Calculated properties

vdW-DF2 predicts that N2O adsorbed on Ru(0001), with a quarter layer of O in hcp hollows (2×2) (coverage 0.99 per nm², reacted: split into N2 (on Ru) and O (on Ru), 1 N-O bond opened) (remark: not checked against measurements; other products may be lower) has a reactive adsorption energy from the gas (negative if exothermic) of -3.45 eV.